Relaxed structures from a DFT study of these cases:
- dicarbonyl(cyclopentadienyl)cobalt adsorbed on a full inhibitor layer of (dimethylamino)trimethylsilane (bound by SiMe3(NMe2) → SiC5H14N* + ½ H2; 2.0 per nm²) on bare Co(0001)
- the reaction CoCp(CO)2 → Co(C5H5)(CO)* + CO* (CoCp(CO)2 = dicarbonyl(cyclopentadienyl)cobalt) at a full inhibitor layer of (dimethylamino)trimethylsilane (bound by SiMe3(NMe2) → SiC5H14N* + ½ H2; 2.0 per nm²) on bare Co(0001)
- the reaction [C5H14NSi]* + CoCp(CO)2 → C5H5* + [C5H14NSi]Co(CO)2* (CoCp(CO)2 = dicarbonyl(cyclopentadienyl)cobalt) at a full inhibitor layer of (dimethylamino)trimethylsilane (bound by SiMe3(NMe2) → SiC5H14N* + ½ H2; 2.0 per nm²) on bare Co(0001)
- the reaction CoCp(CO)2 → Co(CO)2* + C5H5* (CoCp(CO)2 = dicarbonyl(cyclopentadienyl)cobalt) at a full inhibitor layer of (dimethylamino)trimethylsilane (bound by SiMe3(NMe2) → SiC5H14N* + ½ H2; 2.0 per nm²) on bare Co(0001)
- dicarbonyl(cyclopentadienyl)cobalt adsorbed on a full inhibitor layer of (dimethylamino)trimethylsilane (bound by SiMe3(NMe2) → SiC5H14N* + ½ H2; 2.0 per nm²), less one molecule per cell, on bare Co(0001)
- the reaction CoCp(CO)2 → Co(C5H5)(CO)* + CO* (CoCp(CO)2 = dicarbonyl(cyclopentadienyl)cobalt) at a full inhibitor layer of (dimethylamino)trimethylsilane (bound by SiMe3(NMe2) → SiC5H14N* + ½ H2; 2.0 per nm²), less one molecule per cell, on bare Co(0001)
- the reaction CoCp(CO)2 → Co(CO)2* + C5H5* (CoCp(CO)2 = dicarbonyl(cyclopentadienyl)cobalt) at a full inhibitor layer of (dimethylamino)trimethylsilane (bound by SiMe3(NMe2) → SiC5H14N* + ½ H2; 2.0 per nm²), less one molecule per cell, on bare Co(0001)
- the reaction [C5H14NSi]* + CoCp(CO)2 → C5H5* + [C5H14NSi]Co(CO)2* (CoCp(CO)2 = dicarbonyl(cyclopentadienyl)cobalt) at a full inhibitor layer of (dimethylamino)trimethylsilane (bound by SiMe3(NMe2) → SiC5H14N* + ½ H2; 2.0 per nm²), less one molecule per cell, on bare Co(0001)

They can include metastable forms and reference structures, such as a clean host or a free molecule. Learned potentials proposed many of the starting structures, and made any amorphous part.

A slab (C22Co113H47N3O2Si3, net moment 201 μB), relaxed in r2SCAN+rVV10 with the first 56 atoms held:
190
Lattice="13.0347 0 0 -6.5174 11.2884 0 0 0 27.5" pbc="T T F"
Co 3.724 0.537 6
Co 10.242 0.537 6
Co -0.466 1.344 6
Co 6.052 1.344 6
Co 1.862 2.15 6
Co 8.38 2.15 6
Co 4.19 2.957 6
Co 10.707 2.957 6
Co 0 3.763 6
Co 6.517 3.763 6
Co 2.328 4.569 6
Co 8.845 4.569 6
Co -1.862 5.375 6
Co 4.655 5.375 6
Co 0.465 6.182 6
Co 6.983 6.182 6
Co -3.724 6.988 6
Co 2.793 6.988 6
Co -1.397 7.794 6
Co 5.121 7.794 6
Co 0.931 8.601 6
Co 7.448 8.601 6
Co -3.259 9.407 6
Co 3.259 9.407 6
Co -0.931 10.213 6
Co 5.586 10.213 6
Co -5.121 11.02 6
Co 1.397 11.02 6
Co 5.121 0.269 8.001
Co 11.638 0.269 8.001
Co 0.931 1.075 8.001
Co 7.448 1.075 8.001
Co 3.259 1.881 8.001
Co 9.776 1.881 8.001
Co -0.931 2.688 8.001
Co 5.586 2.688 8.001
Co 1.397 3.494 8.001
Co 7.914 3.494 8.001
Co 3.724 4.3 8.001
Co 10.242 4.3 8.001
Co -0.465 5.107 8.001
Co 6.052 5.107 8.001
Co 1.862 5.913 8.001
Co 8.38 5.913 8.001
Co -2.328 6.719 8.001
Co 4.19 6.719 8.001
Co 0 7.526 8.001
Co 6.517 7.526 8.001
Co -4.19 8.332 8.001
Co 2.328 8.332 8.001
Co -1.862 9.138 8.001
Co 4.655 9.138 8.001
Co 0.466 9.945 8.001
Co 6.983 9.945 8.001
Co -3.724 10.751 8.001
Co 2.793 10.751 8.001
Co 10.243 0.548 10.027
Co 1.867 2.15 10.046
Co 8.38 2.158 10.04
Co 6.524 3.774 10.04
Co 8.862 4.572 10.046
Co 6.982 6.19 10.032
Co -3.706 6.992 10.048
Co -1.389 7.793 10.048
Co 7.461 8.597 10.035
Co -3.247 9.421 10.049
Co -5.107 11.027 10.035
Co 1.41 11.022 10.035
Co 3.751 0.542 10.078
Co 6.034 1.329 10.081
Co -0.461 1.371 10.059
Co 4.187 2.988 10.062
Co 10.725 2.972 10.069
Co -0.003 3.788 10.099
Co 2.335 4.564 10.084
Co -1.862 5.387 10.08
Co 4.647 5.395 10.081
Co 0.469 6.175 10.069
Co 2.789 6.994 10.095
Co 5.116 7.812 10.111
Co 0.953 8.609 10.054
Co 3.288 9.404 10.12
Co -0.926 10.241 10.086
Co 5.578 10.196 10.07
Co 11.612 0.277 11.921
Co 5.628 2.71 11.938
Co 8.363 5.92 11.926
Co -4.167 8.339 11.941
Co 6.995 9.919 11.931
Co 2.777 10.81 11.95
Co 0.919 1.012 11.955
Co 7.462 1.088 11.95
Co 3.294 1.89 11.965
Co 9.794 1.91 11.952
Co 1.381 3.458 12.009
Co 7.932 3.495 11.964
Co 10.233 4.296 12.015
Co 6.066 5.112 11.969
Co 1.822 5.889 11.989
Co -2.32 6.744 12.043
Co 4.194 6.741 12.044
Co 6.56 7.518 11.968
Co 0.029 7.56 11.957
Co -1.838 9.119 11.951
Co 0.479 9.956 11.966
Co -3.703 10.739 11.995
Co -0.925 2.715 12.108
Co 3.738 4.342 12.058
Co -0.508 5.162 12.083
Co 2.345 8.355 12.053
Co 5.148 0.249 12.243
Co 4.699 9.173 12.265
C 0.404 2.318 13.511
C 3.571 0.68 13.701
H 3.351 3.714 13.712
C -2.123 5.43 13.742
H 10.13 4.626 13.844
C 3.687 8.203 13.793
O 0.627 1.177 13.973
H -2.71 6.347 13.996
H -3.673 11.184 13.986
H 3.115 1.625 14.055
H 5.487 2.461 14.059
H 1.452 5.74 14.086
H 2.61 8.298 14.062
H 2.789 10.598 14.072
Co 0.355 3.961 14.212
C 3.482 4.712 14.202
H 4.031 7.24 14.19
N 4.873 0.453 14.337
N 4.465 9.314 14.337
H -2.688 8.573 14.44
H -0.218 7.051 14.493
H 7.542 7.799 14.591
H 10.768 0.088 14.723
C 2.32 5.427 14.692
H 6.17 6.687 14.668
H 0.442 9.378 14.721
C 3.651 10.468 14.748
C 5.468 1.696 14.848
H 10.23 2.459 14.85
N -1.156 5.195 14.859
H 6.503 1.521 15.148
H 5.457 4.367 15.174
C 4.481 4.828 15.208
C 6.696 7.477 15.207
H -5.666 10.656 15.168
C -0.64 6.49 15.337
C -2.854 9.169 15.342
H -3.857 9.59 15.282
H 8.661 4.971 15.638
Si -1.576 10.487 15.625
H 4.889 2.106 15.683
C 1.092 3.3 15.659
Si 5.64 8.932 15.661
C 0.166 9.84 15.675
H 11.638 1.99 15.804
C 10.715 2.57 15.825
H -1.438 7.096 15.77
H 3.236 10.326 15.754
C 2.666 6.005 15.919
H 0.873 10.65 15.871
C 6.735 10.386 16.009
H 0.131 6.322 16.081
H 7.099 7.028 16.121
Si -2.017 4.358 16.228
C 3.984 5.616 16.239
H -2.848 8.505 16.212
H 6.186 11.283 16.301
O 1.692 2.758 16.483
C 9.357 5.194 16.451
H -3.595 6.282 16.521
H 2.049 6.662 16.516
H 0.287 9.097 16.47
H 10.047 2.145 16.583
H -5.66 10.107 16.854
H 4.518 5.886 17.139
H 3.678 8.191 17.056
H 3.562 0.572 17.17
C 4.631 8.689 17.226
C 4.5 0.016 17.25
H 8.902 4.842 17.382
H 5.267 0.703 17.613
H 0.019 4.379 17.712
H 4.439 9.656 17.698
C -1.045 4.592 17.804
H 5.196 8.088 17.942
H -2.157 10.533 18.013
H -1.159 5.609 18.185
H -1.45 3.915 18.562

A slab (C22Co113H47N3O2Si3, net moment 200.8 μB), relaxed in r2SCAN+rVV10 with the first 56 atoms held:
190
Lattice="13.0347 0 0 -6.5174 11.2884 0 0 0 27.5" pbc="T T F"
Co 3.724 0.537 6
Co 10.242 0.537 6
Co -0.466 1.344 6
Co 6.052 1.344 6
Co 1.862 2.15 6
Co 8.38 2.15 6
Co 4.19 2.957 6
Co 10.707 2.957 6
Co 0 3.763 6
Co 6.517 3.763 6
Co 2.328 4.569 6
Co 8.845 4.569 6
Co -1.862 5.375 6
Co 4.655 5.375 6
Co 0.465 6.182 6
Co 6.983 6.182 6
Co -3.724 6.988 6
Co 2.793 6.988 6
Co -1.397 7.794 6
Co 5.121 7.794 6
Co 0.931 8.601 6
Co 7.448 8.601 6
Co -3.259 9.407 6
Co 3.259 9.407 6
Co -0.931 10.213 6
Co 5.586 10.213 6
Co -5.121 11.02 6
Co 1.397 11.02 6
Co 5.121 0.269 8.001
Co 11.638 0.269 8.001
Co 0.931 1.075 8.001
Co 7.448 1.075 8.001
Co 3.259 1.881 8.001
Co 9.776 1.881 8.001
Co -0.931 2.688 8.001
Co 5.586 2.688 8.001
Co 1.397 3.494 8.001
Co 7.914 3.494 8.001
Co 3.724 4.3 8.001
Co 10.242 4.3 8.001
Co -0.465 5.107 8.001
Co 6.052 5.107 8.001
Co 1.862 5.913 8.001
Co 8.38 5.913 8.001
Co -2.328 6.719 8.001
Co 4.19 6.719 8.001
Co 0 7.526 8.001
Co 6.517 7.526 8.001
Co -4.19 8.332 8.001
Co 2.328 8.332 8.001
Co -1.862 9.138 8.001
Co 4.655 9.138 8.001
Co 0.466 9.945 8.001
Co 6.983 9.945 8.001
Co -3.724 10.751 8.001
Co 2.793 10.751 8.001
Co 10.245 0.537 10.024
Co -0.46 1.344 10.036
Co 8.374 2.167 10.043
Co 10.718 2.961 10.034
Co 2.799 7.003 10.027
Co 7.474 8.603 10.032
Co -3.235 9.413 10.05
Co -5.118 11.024 10.027
Co 1.395 11.011 10.037
Co 3.733 0.563 10.079
Co 6.033 1.346 10.054
Co 1.873 2.158 10.071
Co 4.19 2.979 10.076
Co 0.013 3.784 10.072
Co 6.538 3.781 10.075
Co 2.327 4.565 10.052
Co 8.853 4.576 10.075
Co -1.819 5.365 10.103
Co 4.67 5.395 10.082
Co 0.452 6.166 10.066
Co 7.002 6.166 10.093
Co -3.708 6.968 10.059
Co -1.391 7.82 10.056
Co 5.135 7.824 10.079
Co 0.948 8.609 10.064
Co 3.295 9.401 10.11
Co -0.931 10.228 10.08
Co 5.58 10.192 10.089
Co 7.446 1.08 11.925
Co 9.802 1.861 11.924
Co -0.93 2.688 11.949
Co 1.885 5.954 11.927
Co -4.171 8.334 11.943
Co -3.772 10.744 11.926
Co 2.756 10.792 11.935
Co 11.639 0.272 11.952
Co 0.891 1.049 11.965
Co 3.253 1.875 12.03
Co 5.574 2.71 11.966
Co 7.947 3.443 12.046
Co 10.275 4.282 11.984
Co 3.705 4.354 12.011
Co -2.287 6.723 11.971
Co 4.212 6.786 11.977
Co 0.029 7.514 11.958
Co 6.555 7.533 11.951
Co 2.33 8.337 12.016
Co -1.856 9.128 12.033
Co 0.445 9.943 12.019
Co 6.975 9.927 11.965
Co 5.133 0.281 12.069
Co 1.348 3.455 12.05
Co 6.038 5.117 12.082
Co 8.424 5.925 12.088
Co -0.421 5.122 12.293
Co 4.654 9.193 12.324
C 2.206 3.027 13.65
H 4.474 0.125 13.738
C 3.639 8.214 13.832
C -1.363 10.471 13.783
H -2.093 9.636 13.901
H 2.34 10.371 13.884
C 7.872 3.393 14.045
C 6.529 3.935 13.997
C 8.782 4.511 13.973
Co 1.743 4.8 13.986
H 2.547 8.144 14.02
C 6.621 5.374 14.071
C 8.029 5.738 14.092
C -0.931 5.301 14.249
H 7.408 0.522 14.257
O 2.794 2.149 14.255
H 5.645 3.386 14.313
H 9.822 4.423 14.27
H 4.097 7.325 14.275
H 0.357 7.55 14.292
N 4.175 9.453 14.392
H 8.14 2.435 14.462
H -1.266 4.288 14.495
H -1.746 6 14.491
H 5.837 5.977 14.496
H 8.421 6.621 14.576
H 7.15 8.371 14.601
H 10.022 0.147 14.722
C 3.111 10.421 14.677
H 12.778 0.258 14.988
C 3.101 5.13 14.997
N -0.587 10.522 14.989
C 6.715 0.448 15.107
H 6.086 1.349 15.09
N 0.243 5.601 15.107
C 0.409 7.052 15.27
H -2.375 7.977 15.545
C 6.705 8.296 15.599
H -3.564 9.269 15.585
H 2.579 10.176 15.606
H -0.031 2.582 15.672
O 4.004 5.266 15.719
H 1.376 7.278 15.721
H 6.441 7.261 15.807
Si 5.281 9.447 15.802
H -0.385 7.466 15.899
H 7.294 0.443 16.035
C 5.901 11.189 15.96
C -2.731 8.823 16.136
H 11.662 0.599 16.319
H 3.458 0.738 16.282
H 7.466 8.585 16.328
H 1.519 2.797 16.466
Si -1.457 10.146 16.483
C 0.452 3.005 16.555
Si 0.112 4.816 16.729
H -6.291 11.232 16.654
H -2.38 4.574 16.795
C 4.12 0.366 17.07
H 3.801 7.936 17.089
H -3.13 8.436 17.078
C 4.292 8.893 17.294
H 4.779 1.186 17.363
H 0.07 2.471 17.43
C -1.622 5.111 17.37
H -1.887 6.172 17.356
H 0.603 9.037 17.352
H 2.342 5.591 17.563
H 3.531 9.607 17.612
C -0.193 9.653 17.774
H 3.5 0.116 17.936
C 1.311 5.614 17.915
H 1.044 6.649 18.144
H 4.964 8.731 18.141
H 0.27 10.533 18.228
H -1.689 4.773 18.407
H -0.663 9.085 18.582
H 1.275 5.054 18.854

A slab (C15Co112H42N3Si3, net moment 200.4 μB), relaxed in r2SCAN+rVV10 with the first 56 atoms held:
175
Lattice="13.0347 0 0 -6.5174 11.2884 0 0 0 25" pbc="T T F"
Co 3.724 0.537 6
Co 10.242 0.537 6
Co -0.466 1.344 6
Co 6.052 1.344 6
Co 1.862 2.15 6
Co 8.38 2.15 6
Co 4.19 2.957 6
Co 10.707 2.957 6
Co 0 3.763 6
Co 6.517 3.763 6
Co 2.328 4.569 6
Co 8.845 4.569 6
Co -1.862 5.375 6
Co 4.655 5.375 6
Co 0.465 6.182 6
Co 6.983 6.182 6
Co -3.724 6.988 6
Co 2.793 6.988 6
Co -1.397 7.794 6
Co 5.121 7.794 6
Co 0.931 8.601 6
Co 7.448 8.601 6
Co -3.259 9.407 6
Co 3.259 9.407 6
Co -0.931 10.213 6
Co 5.586 10.213 6
Co -5.121 11.02 6
Co 1.397 11.02 6
Co 5.121 0.269 8.001
Co 11.638 0.269 8.001
Co 0.931 1.075 8.001
Co 7.448 1.075 8.001
Co 3.259 1.881 8.001
Co 9.776 1.881 8.001
Co -0.931 2.688 8.001
Co 5.586 2.688 8.001
Co 1.397 3.494 8.001
Co 7.914 3.494 8.001
Co 3.724 4.3 8.001
Co 10.242 4.3 8.001
Co -0.465 5.107 8.001
Co 6.052 5.107 8.001
Co 1.862 5.913 8.001
Co 8.38 5.913 8.001
Co -2.328 6.719 8.001
Co 4.19 6.719 8.001
Co 0 7.526 8.001
Co 6.517 7.526 8.001
Co -4.19 8.332 8.001
Co 2.328 8.332 8.001
Co -1.862 9.138 8.001
Co 4.655 9.138 8.001
Co 0.466 9.945 8.001
Co 6.983 9.945 8.001
Co -3.724 10.751 8.001
Co 2.793 10.751 8.001
Co 10.247 0.548 10.034
Co -0.455 1.345 10.036
Co 1.869 2.153 10.05
Co 8.381 2.156 10.047
Co 2.344 4.565 10.037
Co 6.993 6.188 10.037
Co 7.465 8.604 10.046
Co -5.118 11.022 10.041
Co 3.744 0.547 10.065
Co 6.05 1.349 10.064
Co 4.201 2.97 10.051
Co 10.715 2.977 10.064
Co -0.001 3.789 10.094
Co 6.53 3.775 10.051
Co 8.869 4.573 10.058
Co -1.84 5.383 10.11
Co 4.66 5.401 10.063
Co 0.445 6.166 10.073
Co -3.702 6.99 10.057
Co 2.793 6.996 10.061
Co -1.4 7.81 10.074
Co 5.121 7.813 10.103
Co 0.946 8.621 10.072
Co -3.239 9.418 10.057
Co 3.291 9.405 10.105
Co -0.923 10.23 10.088
Co 5.577 10.189 10.091
Co 1.394 11.017 10.064
Co 11.641 0.265 11.949
Co 1.859 5.874 11.924
Co 8.367 5.915 11.946
Co 0.036 7.531 11.939
Co -3.748 10.761 11.945
Co 2.782 10.791 11.944
Co 0.941 1.074 11.973
Co 7.467 1.113 11.966
Co 3.265 1.887 11.967
Co 9.787 1.895 11.952
Co -0.916 2.65 11.961
Co 5.588 2.722 11.971
Co 1.416 3.481 11.969
Co 7.925 3.509 11.973
Co 3.739 4.309 11.972
Co 10.244 4.299 12.045
Co 6.052 5.112 11.967
Co -2.328 6.727 12.041
Co 4.186 6.731 12.034
Co 6.564 7.522 11.958
Co -4.167 8.344 11.958
Co 2.329 8.335 12.022
Co -1.852 9.132 12.023
Co 6.992 9.945 11.973
Co 5.133 0.315 12.062
Co 0.451 9.968 12.07
Co -0.439 5.074 12.233
Co 4.688 9.143 12.265
C 3.608 8.01 13.747
H 4.72 0.133 13.792
C -1.951 5.457 13.77
C -1.106 10.488 13.77
H 2.541 8.127 14.042
H -1.82 9.656 13.957
H 7.73 0.622 14.133
H -2.644 4.676 14.13
H -2.373 6.424 14.109
H 3.933 7.014 14.106
H -0.19 7.339 14.126
H 2.779 10.414 14.104
H -1.083 1.876 14.321
N -0.588 5.259 14.298
H 7.147 7.09 14.266
N 4.409 9.095 14.333
H 1.746 2.938 14.589
H -5.437 10.039 14.703
C 0.024 6.498 14.804
C 3.558 10.182 14.843
H 1.108 6.379 14.86
N -0.22 10.552 14.901
C 7.059 0.498 15.002
H 6.412 1.386 15.038
H 4.147 11.084 15.008
H 10.58 2.674 15.101
H 5.867 6.221 15.121
C -1.389 2.454 15.202
C 6.542 7.078 15.181
C 1.477 3.483 15.501
Si -0.323 3.945 15.5
H -2.144 8.06 15.513
Si 5.694 8.693 15.526
H 6.44 11.075 15.528
H 2.146 4.344 15.576
C 6.917 10.094 15.56
H -0.368 6.766 15.791
H 3.046 9.889 15.767
H 7.687 0.482 15.898
H -3.146 9.439 15.937
H 7.234 6.899 16.013
H 11.772 1.812 16.081
C -2.275 8.854 16.247
H 1.68 2.827 16.354
H -5.521 10.038 16.475
Si -0.799 9.978 16.467
H 1.068 8.349 16.748
H 4.403 0.736 16.934
H -1.806 5.119 17.121
H 4.005 7.815 17.134
C -0.826 4.637 17.172
H -2.516 8.386 17.207
C 4.844 8.515 17.191
C 0.618 9.138 17.354
C 5.133 0.144 17.494
H -0.114 5.362 17.573
H 4.464 9.456 17.593
H 1.406 9.853 17.603
H 5.946 0.811 17.788
H -0.901 3.82 17.895
H 5.554 8.111 17.917
H 0.278 8.694 18.294
H -1.873 11.083 18.407

A slab (C17Co113H33N2O2Si2, net moment 200.1 μB), relaxed in r2SCAN+rVV10 with the first 56 atoms held:
169
Lattice="13.0347 0 0 -6.5174 11.2884 0 0 0 25" pbc="T T F"
Co 3.724 0.537 6
Co 10.242 0.537 6
Co -0.466 1.344 6
Co 6.052 1.344 6
Co 1.862 2.15 6
Co 8.38 2.15 6
Co 4.19 2.957 6
Co 10.707 2.957 6
Co 0 3.763 6
Co 6.517 3.763 6
Co 2.328 4.569 6
Co 8.845 4.569 6
Co -1.862 5.375 6
Co 4.655 5.375 6
Co 0.465 6.182 6
Co 6.983 6.182 6
Co -3.724 6.988 6
Co 2.793 6.988 6
Co -1.397 7.794 6
Co 5.121 7.794 6
Co 0.931 8.601 6
Co 7.448 8.601 6
Co -3.259 9.407 6
Co 3.259 9.407 6
Co -0.931 10.213 6
Co 5.586 10.213 6
Co -5.121 11.02 6
Co 1.397 11.02 6
Co 5.121 0.269 8.001
Co 11.638 0.269 8.001
Co 0.931 1.075 8.001
Co 7.448 1.075 8.001
Co 3.259 1.881 8.001
Co 9.776 1.881 8.001
Co -0.931 2.688 8.001
Co 5.586 2.688 8.001
Co 1.397 3.494 8.001
Co 7.914 3.494 8.001
Co 3.724 4.3 8.001
Co 10.242 4.3 8.001
Co -0.465 5.107 8.001
Co 6.052 5.107 8.001
Co 1.862 5.913 8.001
Co 8.38 5.913 8.001
Co -2.328 6.719 8.001
Co 4.19 6.719 8.001
Co 0 7.526 8.001
Co 6.517 7.526 8.001
Co -4.19 8.332 8.001
Co 2.328 8.332 8.001
Co -1.862 9.138 8.001
Co 4.655 9.138 8.001
Co 0.466 9.945 8.001
Co 6.983 9.945 8.001
Co -3.724 10.751 8.001
Co 2.793 10.751 8.001
Co 10.248 0.547 10.04
Co -0.463 1.354 10.05
Co 1.87 2.16 10.045
Co 8.384 2.159 10.045
Co 6.525 3.767 10.036
Co 8.853 4.574 10.047
Co -1.849 5.379 10.041
Co 6.991 6.192 10.036
Co -3.719 6.997 10.036
Co -1.373 7.801 10.042
Co 7.45 8.608 10.044
Co -5.112 11.023 10.045
Co 1.416 11.023 10.03
Co 3.744 0.539 10.09
Co 6.036 1.325 10.082
Co 4.182 2.974 10.06
Co 10.722 2.965 10.064
Co 0.009 3.767 10.064
Co 2.328 4.586 10.102
Co 4.652 5.389 10.057
Co 0.48 6.184 10.103
Co 2.777 6.971 10.097
Co 5.113 7.811 10.096
Co 0.946 8.603 10.058
Co -3.258 9.425 10.056
Co 3.287 9.396 10.102
Co -0.932 10.245 10.087
Co 5.57 10.193 10.09
Co 0.9 1.076 11.94
Co 5.636 2.701 11.933
Co 6.083 5.124 11.939
Co -2.358 6.712 11.932
Co -1.871 9.133 11.942
Co 0.486 9.974 11.948
Co 2.797 10.794 11.946
Co 11.642 0.278 11.957
Co 7.473 1.085 11.952
Co 3.258 1.865 11.978
Co 9.788 1.899 11.968
Co -0.928 2.704 12.032
Co 1.418 3.454 12.027
Co 7.935 3.495 11.978
Co 3.793 4.305 12.018
Co 10.233 4.301 11.968
Co -0.516 5.119 12.034
Co 8.398 5.907 11.96
Co 4.175 6.741 12.012
Co 6.565 7.518 11.956
Co -0.005 7.588 12.016
Co -4.188 8.348 11.951
Co 2.345 8.32 12.015
Co 6.985 9.95 11.964
Co -3.746 10.759 12.028
Co 5.143 0.258 12.243
Co 1.812 5.848 12.288
Co 4.686 9.134 12.259
C 2.387 4.366 13.535
C 0.239 6.199 13.518
C 3.572 0.684 13.741
C 3.585 8.03 13.769
H 3.158 1.653 14.08
H 5.364 2.534 14.109
O 3.451 4.187 14.144
H 3.909 7.034 14.126
O -0.051 7.227 14.144
H 2.536 8.161 14.108
H 2.855 10.495 14.125
H -3.655 11.191 14.075
Co 0.629 4.48 14.154
H 7.278 7.245 14.228
H -2.163 8.437 14.2
N 4.91 0.468 14.312
N 4.44 9.098 14.318
H 11.581 2.505 14.529
H 0.708 9.683 14.727
C 5.502 1.716 14.829
C 3.677 10.254 14.816
H -5.856 10.401 14.841
H 5.974 6.225 14.861
H 4.325 11.128 14.877
H 6.573 1.584 14.986
H -3.558 9.152 15.022
C -0.748 3.136 15.055
C 6.605 7.09 15.082
C -2.49 8.948 15.112
H 1.072 1.856 15.194
H -1.882 5.042 15.303
C 0.581 2.791 15.422
C -0.984 4.471 15.489
Si -1.473 10.442 15.538
Si 5.651 8.607 15.556
C 0.328 10.03 15.692
H 5.016 2.037 15.759
H 3.225 10.048 15.793
C 6.776 10.071 15.806
H 7.241 6.821 15.934
H -2.351 8.229 15.928
H 0.92 10.89 16.012
C 1.157 3.905 16.103
C 0.192 4.938 16.149
H 6.267 10.919 16.269
H 0.48 9.223 16.414
H 2.172 3.966 16.463
H -5.419 9.795 16.45
H 0.335 5.928 16.554
H 3.892 7.475 16.884
H 3.382 0.299 16.993
C 4.688 8.191 17.11
C -2.154 11.128 17.145
H 5.014 0.584 17.607
H 4.237 9.06 17.593
H 5.351 7.718 17.838
H -2.285 10.314 17.864

A slab (C17Co113H33N2O2Si2, net moment 200.1 μB), relaxed in r2SCAN+rVV10 with the first 56 atoms held:
169
Lattice="13.0347 0 0 -6.5174 11.2884 0 0 0 25" pbc="T T F"
Co 3.724 0.537 6
Co 10.242 0.537 6
Co -0.466 1.344 6
Co 6.052 1.344 6
Co 1.862 2.15 6
Co 8.38 2.15 6
Co 4.19 2.957 6
Co 10.707 2.957 6
Co 0 3.763 6
Co 6.517 3.763 6
Co 2.328 4.569 6
Co 8.845 4.569 6
Co -1.862 5.375 6
Co 4.655 5.375 6
Co 0.465 6.182 6
Co 6.983 6.182 6
Co -3.724 6.988 6
Co 2.793 6.988 6
Co -1.397 7.794 6
Co 5.121 7.794 6
Co 0.931 8.601 6
Co 7.448 8.601 6
Co -3.259 9.407 6
Co 3.259 9.407 6
Co -0.931 10.213 6
Co 5.586 10.213 6
Co -5.121 11.02 6
Co 1.397 11.02 6
Co 5.121 0.269 8.001
Co 11.638 0.269 8.001
Co 0.931 1.075 8.001
Co 7.448 1.075 8.001
Co 3.259 1.881 8.001
Co 9.776 1.881 8.001
Co -0.931 2.688 8.001
Co 5.586 2.688 8.001
Co 1.397 3.494 8.001
Co 7.914 3.494 8.001
Co 3.724 4.3 8.001
Co 10.242 4.3 8.001
Co -0.465 5.107 8.001
Co 6.052 5.107 8.001
Co 1.862 5.913 8.001
Co 8.38 5.913 8.001
Co -2.328 6.719 8.001
Co 4.19 6.719 8.001
Co 0 7.526 8.001
Co 6.517 7.526 8.001
Co -4.19 8.332 8.001
Co 2.328 8.332 8.001
Co -1.862 9.138 8.001
Co 4.655 9.138 8.001
Co 0.466 9.945 8.001
Co 6.983 9.945 8.001
Co -3.724 10.751 8.001
Co 2.793 10.751 8.001
Co 10.248 0.546 10.041
Co -0.465 1.353 10.05
Co 1.868 2.159 10.044
Co 8.383 2.158 10.045
Co 6.526 3.767 10.036
Co 8.853 4.574 10.047
Co -1.85 5.379 10.041
Co 6.989 6.192 10.036
Co -3.72 6.996 10.036
Co -1.374 7.801 10.043
Co 7.449 8.607 10.043
Co -5.113 11.023 10.044
Co 1.416 11.022 10.03
Co 3.743 0.537 10.088
Co 6.036 1.324 10.083
Co 4.182 2.973 10.058
Co 10.722 2.964 10.063
Co 0.008 3.767 10.063
Co 2.327 4.586 10.101
Co 4.652 5.39 10.059
Co 0.48 6.183 10.103
Co 2.776 6.97 10.098
Co 5.112 7.81 10.097
Co 0.946 8.603 10.06
Co -3.258 9.424 10.055
Co 3.286 9.395 10.104
Co -0.933 10.244 10.086
Co 5.569 10.192 10.091
Co 0.9 1.075 11.938
Co 5.637 2.701 11.934
Co 6.081 5.124 11.94
Co -2.359 6.712 11.931
Co -1.871 9.132 11.942
Co 0.486 9.972 11.949
Co 2.797 10.794 11.947
Co 11.642 0.277 11.959
Co 7.473 1.085 11.953
Co 3.258 1.864 11.975
Co 9.788 1.898 11.967
Co -0.928 2.706 12.031
Co 1.418 3.454 12.024
Co 7.935 3.494 11.978
Co 3.793 4.305 12.017
Co 10.232 4.301 11.968
Co -0.517 5.12 12.033
Co 8.397 5.907 11.96
Co 4.176 6.742 12.015
Co 6.564 7.519 11.957
Co -0.006 7.587 12.017
Co -4.189 8.349 11.951
Co 2.346 8.318 12.017
Co 6.984 9.95 11.964
Co -3.746 10.761 12.027
Co 5.143 0.256 12.242
Co 1.811 5.846 12.291
Co 4.682 9.135 12.267
C 2.386 4.363 13.533
C 0.239 6.197 13.52
C 3.572 0.687 13.739
C 3.599 8.026 13.78
H 3.164 1.66 14.072
H 5.369 2.531 14.111
O 3.449 4.182 14.144
H 3.941 7.037 14.136
O -0.05 7.222 14.149
H 2.549 8.14 14.118
H 2.835 10.482 14.129
H -3.66 11.202 14.079
Co 0.627 4.475 14.15
H 7.262 7.247 14.218
H -2.141 8.425 14.2
N 4.91 0.467 14.309
N 4.438 9.108 14.326
H 11.573 2.502 14.518
H -5.83 10.424 14.743
C 5.506 1.712 14.83
H 0.693 9.657 14.763
C 3.65 10.245 14.829
H 5.978 6.252 14.926
H 4.283 11.129 14.912
H 6.576 1.575 14.985
C -0.754 3.128 15.046
H -3.564 9.146 14.968
C 6.617 7.123 15.098
C -2.499 8.944 15.095
H 1.065 1.844 15.173
H -1.882 5.035 15.308
C 0.576 2.778 15.407
C -0.985 4.46 15.489
Si 5.681 8.66 15.547
Si -1.493 10.441 15.536
C 0.304 10.023 15.718
C 6.811 10.13 15.724
H 5.021 2.031 15.761
H 3.187 10.017 15.795
H 7.28 6.883 15.937
H -2.386 8.232 15.922
H 0.899 10.883 16.032
C 1.155 3.886 16.095
C 0.193 4.921 16.149
H 6.306 10.995 16.159
H -5.378 9.879 16.372
H 2.171 3.942 16.453
H 0.439 9.225 16.453
H 0.338 5.908 16.561
H 3.343 0.311 16.959
H 3.956 7.606 16.99
C -2.201 11.129 17.132
C 4.773 8.315 17.151
H 4.965 0.578 17.609
H 4.359 9.211 17.615
H -2.355 10.316 17.845
H 5.46 7.86 17.869
